Sc<sub>3</sub>Rh<sub>2</sub>(0001) slab (space group #164), slab thickness = 16.6 Å by r²SCAN => surface energy 1.03 J/m²
TaCuZn<sub>2</sub>(110) slab (space group #99), slab thickness = 7.9 Å by HISS+SOC => calculated band gap 0.00 eV